| Formula | Case | Method | Remark | Result |
|---|---|---|---|---|
| pristine Ru(0001) | surface Ru atom (bonded to 9 Ru, and to 2 Si of the adsorbate; 0.1 Å above the adsorbate-free surface's top heavy atom) beside reacted Si2H6 (split into H2Si2 (on Ru) and 4 × H (on Ru)), adsorption density 0.99 nm⁻² | RPBE ΔSCF on r²SCAN+rVV10 geometries | its lab check passed, but had no case like this; other products may be lower | core-level Ru 3d5/2 binding energy (from the Fermi level, calibrated to one measured line) 279.65 eV; core-level Ru 3d5/2 binding-energy shift (relative to the substrate's own line) -0.35 eV |
| bare RuAl(110) | surface Ru atom (bonded to H, 6 Al and 4 Ru; level with the adsorbate-free surface's top heavy atom) beside reacted SiH2I2 (split into SiH (on Ru), H (on Ru), I (on Ru) and I (on Al and Ru)), coverage 1.00 per nm² | RPBE ΔSCF on r²SCAN+rVV10 geometries | its lab check passed, but had no case like this; its calibration, in a metal, may not carry over; other products may be lower | core-level Ru 3d5/2 binding energy (from the Fermi level, calibrated to one measured line) 278.62 eV |